[PBEsol] (101)-oriented alpha-cristobalite SiO₂ with 4.9 Q3 Si-OH surface sites per nm², band of the skeletal bend at C bonded to three C and Hf (mixed with the C-C stretch of CH3 bonded to C; 4 modes per cell) at the reacting site after the step O-H* + Hf(MeCp)2Me(OMe) → O-Hf(MeCp)2(OMe)* + CH4, slab model with a cell area of 1.6 nm² (remark: such values missed their lab check in r2SCAN+rVV10; the product may have lower forms): intensity-weighted average harmonic wavenumber = 618 cm^-1